First-principles data

bilayer of a-Al2O3 on top of a-SiO2, O atom (bonded to 3 Al at 1.75 to 1.81 Å; 1.8 Å into the amorphous Al2O3 from the interface) in a stack / r²SCAN ΔSCF on HSE06 geometries (remark: atoms' shifts narrowly missed their lab check; one small model of the interface) / O 1s core-level shift with respect to the mean binding energy in the a-Al2O3 interior 0.51 eV